Computed values

amorphous SiO2 with 4.1 OH per nm², band of the rock of CH3 bonded to Si (the higher in wavenumber of 2 such; 2 modes per cell) at the reacting site after the step O-H* + SiMe3(OEt) → O-SiMe2(OEt)* + CH4, 1.5 nm² cell; PBEsol (remark: not checked against measurements; one small patch, and a learned potential made the glass; the product may have lower forms); IR intensity per cell with the field normal to the surface: 52 km/mol